Computed values

| compound | space group | case | theory | remark | result |
|---|---|---|---|---|---|
| IrCu5 | R32, no. 155 | -2.25% biaxial strain in the (10-10) plane, other dimensions held | HSE12s | - | near-Fermi-level density of states (DOS, window half-width ≈ 0.2 eV) 0.271 states/eV per atom; E_strain 14.32 meV/atom; mean biaxial stress (tension positive) -8.674 GPa |
| LaIrPdSb2 | P4/nmm, no. 129 | - | TASK | - | near-Fermi-level density of states (DOS, window half-width ≈ 0.2 eV) 0.357 states/eV per atom |
| Sc3Ir2Cd3 | P-62m, no. 189 | - | r2SCAN | - | average volume per atom 19.4 Å3/atom |
| Cu2HgGeSe3Te | Cm | +3.6% uniaxial strain along [010], other dimensions held | HSE06 | doubtful | theoretical min. direct gap 0.285 eV |
| BaPd2Si | P63/mmc | - | r2SCAN | - | formation enthalpy -0.71 eV/atom |
| PtNi3Ge4 | Pm, no. 6 | +1.5% uniaxial strain along [010] | r2SCAN | - | lattice parameter a 5.377 Å; b-axis lattice constant 3.570 Å; c-axis length 5.906 Å; ρ_calc 9.693 g/cc; mean distance to the closest neighbouring atom 2.369 Å; distance from platinum to the closest atom in its first coordination shell 2.433 Å |
| Pt3Ni4Cu | I4/mmm, no. 139 | at 15 GPa | HSE06 | - | near-Fermi-level density of states (DOS, window half-width ≈ 0.2 eV) 0.393 states/eV per atom; spin polarization near the Fermi level -42.62 %; largest atomic spin magnetic moment 0.926 μB |
| cobalt disilicide | C2/m, no. 12 | - | PBEsol | - | average first-shell bond length around the Si site 2.427 Å |